Crystal  Symmetry  Theory  Remark  E$_{form}$ [eV atom⁻¹]
NbW$_{2}$MoS$_{8}$  P3m1, #156  PET-OMat-S (machine-learned potential)  doubtful: it includes the strain energy of another functional's geometry  -0.85